First-principles data

When orthorhombic AgCuIn₂Bi₂ (F222) is calculated with r²SCAN, the electronic DOS in a window of about ±0.2 eV centered on the Fermi energy is 0.372 states/eV per atom. We ran HISS on orthorhombic Mg₈Ag₂In (Imm2) and found that its theoretical band gap is 0.0 eV. When monoclinic Al₆P₅Sb(1 0 0) (C2) (17.7 Å thick film) is calculated with WC (remark: doubtful: it includes the strain energy of another functional's geometry), the γ_surf is 1.0 J m⁻². We ran r²SCAN on Pt substituting for Pd (Pt_Pd) in cubic Ti₆PdIn (Pm3̄) (substituted fraction x = 1/4) and found that its cell parameter a is 5.131 Å, its mean dopant–neighbour distance over the 12 closest atoms is 2.833 Å and its volume change per atom is -0.170 %.